Simulation summary

r2SCAN+rVV10 run on LiTl3Sb2Se6 in C2/m finished: interband ε2 (0.5 eV) = 36, interband ε2 (0.75 eV) = 13, interband ε2 (1 eV) = 5.3, interband ε2 (1.25 eV) = 4.9, interband ε2 (1.5 eV) = 8.9, interband ε2 (2 eV) = 15
DFT-r2SCAN run on Sc6PdZn5 in Cmmm finished: interband ε2 (3 eV) = 10, interband ε2 (5 eV) = 8.4